First-principles data

amorphous In-Ga-Zn-O (In:Ga:Zn = 2:1:1), In atom (neighbours O at 2.07, 2.16, 2.22, 2.31 and 2.42 Å; H at 1.88 Å; nearest metal Zn at 3.01 Å; 1.88 Å from the defect) at an O vacancy holding two H (charge 0; as two H on metals; the missing O was bonded to 2 In and 2 Zn; nearest metals Zn at 2.0 Å, In at 2.1 Å, In at 2.2 Å, Zn at 2.5 Å and Zn at 3.4 Å) by LAK on r2SCAN geometries (remark: such values missed their lab check, which had only other elements; a learned potential made the glass) => ¹¹⁵In C_Q 192 MHz, EFG tensor asymmetry 0.42
gaseous YFCl2, name: dichlorofluoroyttrium by ωB97X-D3(BJ) => harmonic vibrational wavenumber (mode 1 of 6, in increasing order) 48 1/cm, harmonic vibrational wavenumber (mode 2 of 6, in increasing order) 79 1/cm, harmonic vibrational wavenumber (mode 3 of 6, in increasing order) 120 1/cm, harmonic vibrational wavenumber (mode 4 of 6, in increasing order) 350 1/cm, harmonic vibrational wavenumber (mode 5 of 6, in increasing order) 394 1/cm, harmonic vibrational wavenumber (mode 6 of 6, in increasing order) 602 1/cm
YAG (YAG) (Ia$\bar{3}$d), boron dopant on an oxygen site by HSE (remark: the host's gap may be too narrow) => (+2/+3) thermodynamic transition level above the valence band edge 4.02 eV, (+2/+3) thermodynamic transition level below the conduction band edge 2.27 eV, (−1/0) thermodynamic transition level above the valence band edge 4.68 eV, (−1/0) thermodynamic transition level below the conduction band edge 1.61 eV, (−2/−1) thermodynamic transition level above the valence band edge 5.52 eV, (−2/−1) thermodynamic transition level below the conduction band edge 0.78 eV
copper (Cu) (Fm$\bar{3}$m), P solute substituting for Cu at the edge dislocation with Burgers vector 1/2⟨110⟩, 1/2⟨110⟩(111) slip system, dislocation line along ⟨112⟩, one defect every 8.7 Å along the dislocation by GGA-PBEsol => nearest-neighbor distance of P at the dislocation core 2.35 Å, q_Löwdin(P) at the dislocation core -0.87 e, distance of the lowest-energy site from the dislocation core centre 3.7 Å, excess Voronoi volume of its most stable site in the clean dislocation core -2.4 %
atomic Cl adsorbed on Ru/Si-terminated CsCl-type RuSi(110) by rev-vdW-DF2 (remark: this method missed its lab check) => surface binding energy of the adsorbate, E$_{b}$ (negative if bound) -3.04 eV, formation energy relative to HCl(g) and H$_{2}$(g) -0.76 eV
Zr substituting for Al at the Σ5 (210)[001] symmetric tilt grain boundary in NiAl with the CsCl structure, solute swapped for an Al atom 2.1 Å from the plane of the boundary, one per 0.73 nm² of boundary area by r²SCAN (remark: not checked against measurements) => E$_{seg}$ vs. substitutional solute in bulk NiAl (E$_{seg}$ < 0: segregation favored) -0.53 eV
the gas-phase dissociation AsHMe2 → AsMe2 + H by B2GP-PLYP-D3(BJ)//ωB97X-D3(BJ) (remark: not checked against measurements) => BDE at 0 K 2.97 eV
gas-phase dissociative ionization e⁻ + SiH(OMe)2 → SiH(OMe)⁺ + OCH3 + 2 e⁻ by B2GP-PLYP-D3(BJ)//ωB97X-D3(BJ) (remark: not checked against measurements) => thermodynamic energy threshold E$_{thr}$ at 0 K 11.67 eV
GaAs (F-43m) at 6.25% N occupancy of the As site (1.4×10²¹ N atoms per cm³), periodic neutral impurities, r2SCAN lattice of the undoped host, spin-orbit coupling neglected by HSE06 on r2SCAN geometries (remark: not checked against measurements) => number of delocalized host-band carriers per dopant atom 0.00, computed E$_{g}$ (undoped host) 1.300 eV, computed occupied–unoccupied gap of the doped cell on the sampled k-grid 0.626 eV
cyclo[C(C(CH)(CH$_{3}$))CCHC(CH$_{3}$)(O)CHCH](ads) + O(ads) → cyclo[C(C(C)(CH$_{3}$))CCHC(CH$_{3}$)(O)CHCH](ads) + OH(ads) on Ru(10$\bar{1}$1) by r2SCAN+rVV10//rev-vdW-DF2 (remark: the same calculation in rev-vdW-DF2 missed its lab check) => activation barrier with respect to the separately adsorbed reactants 1.81 eV
TiSi (Pnma), antisite disorder, long-range order parameter 0.90, where 1 is ordered and 0 random, atoms at rest, averaged over directions by r2SCAN + Kubo-Greenwood on PBEsol geometries (remark: not checked against measurements; may be somewhat high, as the method gives the perfect crystal a resistivity too; the host has few or slow carriers, so it may be off severalfold; run without spin, though such a defect may be magnetic) => ρ$_{res}$ 168 μΩ·cm
one Mo atom on free-standing monolayer h-BN with a 21.8° tilt boundary of pentagons and heptagons, with N-N bonds, where it lands from above, in a periodic sheet of 96 atoms by HSE06+rVV10 on r2SCAN+rVV10 geometries (remark: the cell has a second, opposite boundary) => highest occupied eigenvalue aligned to the electrostatic vacuum potential on the atom's side -4.64 eV, lowest unoccupied level relative to vacuum on the atom side -1.90 eV
Pt$_{8}$Ti (I4/mmm), monocrystalline, zero surface specularity, mean over crystallographic orientations by PBEsol + a Boltzmann size-effect model (remark: not checked against measurements; its bulk resistivity comes from a calculation that missed its lab check) => ρ$_{film}$ (5 nm, 295 K) 18.7 μΩ·cm, ρ$_{film}$ (10 nm, 295 K) 14.8 μΩ·cm, ρ$_{film}$ (20 nm, 295 K) 12.7 μΩ·cm, ρ$_{film}$ (50 nm, 295 K) 11.5 μΩ·cm
amorphous MoO$_{3}$ with an OH density of 4.1 nm⁻², as a model of native Mo oxide, reaction O-[C3H9Si]* + MoO2Cl2 → O-MoOCl2(O[C3H9Si])* at a full inhibitor layer of (dimethylamino)trimethylsilane (bound by SiMe3(NMe2) + H* → SiC3H9* + C2H7N; 2.7 per nm²), 1.46 nm² surface unit cell, gas-phase pressure of 10 Pa by transition-state theory on r2SCAN+rVV10 (remark: not checked against measurements; from a constrained structure, not a true saddle; one patch of a glass that a learned potential made; the product can fall back, so it assumes a further step that takes 1 s; with estimated vibrations) => log10 of net reaction events per site per second at 250 °C, disregarding competing reactions -10.5, log10 of net reaction events per site per second at 400 °C, disregarding competing reactions -11.4, log10 of net reaction events per site per second at 550 °C, disregarding competing reactions -11.9
regular near-interface Si–Si bond in SiO$_{2}$/Si(001) model 2, 1.9 Å deep in Si, measured from interface 1 by TASK (remark: one site in one model; one charge is only metastable; the same calculation in HSE06 missed its lab check) => +2/+1 trap level above the silicon valence band edge -0.33 eV, +2/0 trap level above the silicon valence band edge -1.04 eV, +1/0 trap level above the silicon valence band edge -1.75 eV
model native oxide of Cu: Cu$_{2}$O(100), bridging OH coverage 5.6 per nm², reaction Hf(OiPr)4 → Hf(OiPr)3* + OiPr* (with further changes of bonds; Hf(OiPr)4 = tetraisopropoxohafnium), 1.43 nm² surface unit cell, gas-phase pressure of 10 Pa by transition-state theory on r2SCAN+rVV10 (remark: this method missed its lab check on sticking probabilities; a lower path may exist; crowded by its periodic images; includes a rearrangement of the surface; with estimated vibrations) => log10 of the frequency factor for reaction of the adsorbed molecule in s⁻¹ at 250 °C 14.2, log10 of the surface reaction rate constant relative to the adsorbed state, k in s⁻¹, T = 250 °C 4.1
Si(100)-(2×1)-H phase with all dimers doubly occupied as H–Si–Si–H, band of the antisymmetric N-C stretch of CH3 bonded to N (mixed with the rock of CH3 bonded to N; 2 modes per cell) at the reacting site after the step Si-H* + HfCp(NMe2)3 → Si-Hf(C5H5)(NMe2)2* + HNMe2, cell area 1.2 nm² by r2SCAN+rVV10 (remark: the product may have lower forms) => bond length averaged over the stretching bonds 1.448 Å, bond-parallel Cartesian force constant k$_{∥}$ between the two bonded atoms 20.2 eV/Å², contribution of the assigned motion to the band 54 %
reaction N$_{2}$H$_{4}$(g) + e⁻ → NH$_{2}$⁺(g) + NH$_{2}$(g) + 2e⁻, parent molecule: hydrazine by B2GP-PLYP-D3(BJ)//ωB97X-D3(BJ) (remark: this method's mean absolute error is over its lab check's limit) => thermodynamic energy threshold E$_{thr}$ at 0 K 13.71 eV
germanium-I, substitutional silver impurity, net magnetization 2 μB (q = -1), 1 μB (q = -2) by DD-r2SCAN (remark: the spin is unsure) => total mass-weighted distortion ΔQ (-1/-2) 2.25 amu^½ Å, maximum displacement of any atom between the q = -1 and q = -2 geometries 0.08 Å
the gas-phase dissociation Zr(OMe)4(CO) → Zr(OMe)4 + CO by r2SCAN-D4//ωB97X-D3(BJ) (remark: not checked against measurements) => BDE at 0 K 0.12 eV
gaseous Ru(acac)⁻, quintet, anion of: (acetylacetonato)ruthenium by r2SCAN-D4//ωB97X-D3(BJ) (remark: the singlet is spin-contaminated, so the true gap may differ much) => singlet–quintet electronic energy gap, E(singlet) − E(quintet) 0.29 eV
pseudomorphic Ta/Ti(0001), 3 ML coverage by r2SCAN+rVV10 (remark: the slab's magnetism may be an artefact) => E$_{vac}$ − E$_{F}$ 5.03 eV, nearest-neighbour distance between first-layer atoms and substrate Ti atoms 2.93 Å, absolute value of the Hirshfeld-projected spin moment per atom, top layer 0.00 μB, top-layer d-band center, ε$_{d}$ − E$_{F}$ 1.20 eV
the first intermediate in the aqueous cleavage of the Si-N bond of Si(NHSiH3)3-NH2 (a cluster model of silicon nitride) by water (helped by acetic acid), 3 further explicit waters, etchant at 1 mol/L, associative path; at this point: adduct by ωB97M-V/SMD//B3LYP-D4 => Wiberg bond index of the Si–N bond to the leaving group 0.42, q$_{IAO}$(central Si) 1.71 e, leaving N atom charge (IAO) -0.76 e, Si-O Wiberg bond order (new bond) 0.42
third transition state in the aqueous cleavage of the Si-Si bond of SiH2(OH)-Si(GeH3)3 (a cluster model of SiGe) by OH⁻, 3 further explicit waters, etchant at 1 mol/L, associative path; at this point: H transfer by ωB97M-V/SMD//B3LYP-D4 => q$_{IAO}$(central Si) 1.35 e, leaving Si atom charge (IAO) -0.17 e
magnesium oxide (MgO) (Fm$\bar{3}$m), interstitial copper atom by r2SCAN with HSE06 band edges (remark: a lower state may be missing; less sure for a partly filled d or f shell; the host's gap may be too narrow) => (+1/+2) thermodynamic transition level above the valence band edge 1.18 eV, (+1/+2) thermodynamic transition level below the conduction band edge 5.36 eV
clean (110) surface of tungsten, full inhibitor layer of 1-hexene (bound by BuCHCH2 → C6H11* + ½ H2), surface cell area 1.48 nm², 3.4 molecules nm⁻² by r2SCAN+rVV10 => E$_{vac}$ − E$_{F}$ 3.04 eV
D022 Ni$_{3}$V by RPBE => lattice parameter a 3.5596 Å, lattice parameter c 7.2737 Å; vs measured: a = 3.55 Å (TiAl3 type (DO22))
rutile-structured TiO$_{2}$ with Ti-site Zr substitution (1 in 8 f.u.), epitaxial (001) film, misfit strain +2%, C2 symmetry, a ≤ b in the ideal rutile setting by PBEsol on r2SCAN+rVV10 geometries (remark: not checked against measurements) => avg. O Born effective charge (BEC, aa component) -2.82 e, mean oxygen dynamical effective charge along the b axis -2.82 e, average c-axis Born charge of oxygen -3.66 e
the gas-phase dissociation CoOF2⁺ → CoOF + F⁺ by ωB97M-V//ωB97X-D3(BJ) (remark: not checked against measurements; unsure, as CCSD(T) disagrees; spin-contaminated; lacks the spin-orbit correction) => dissociation energy (T = 0 K) 8.24 eV
an O vacancy with added N near the interface of amorphous Al2O3 on amorphous InGa3Zn2O8, 1.2 Å into the amorphous Al2O3 from interface 1 by HISS (remark: one site in one model; includes a wider rearrangement of the stack; not checked against measurements) => N binding energy at fixed charge state q = +1 (free-atom reference, positive = bound) 4.21 eV
clean (0001) facet of α-phase Al$_{2}$O$_{3}$, ordered monolayer of the alcohol C4H10O (R-OH → RO* + H*, R = butyl, H* on a surface anion), 2.56 molecules/nm², 1 per cell by rev-vdW-DF2 (remark: not checked against measurements) => ΔE$_{rxn}$ per molecule (vs uncoated surface + gas, negative if favourable) -2.17 eV, area-normalized reaction energy with respect to the uncoated substrate and the vapor (negative values favorable) -5.6 eV/nm²
wurtzite gallium nitride (P6$_{3}$mc), germanium dopant on a nitrogen site, spin state with total moment 0 μB for defect charge +5 and 1 μB for defect charge +4, metastable form of the defect at charge +4 by r²SCAN (remark: it has rearranged away from the named sites; the same atoms are lower as another defect; one charge is never the lowest (negative U); an unsure charge correction; this method missed its lab check) => (+4/+5) thermodynamic transition level above the valence band edge 0.14 eV, (+4/+5) thermodynamic transition level below the conduction band edge 2.22 eV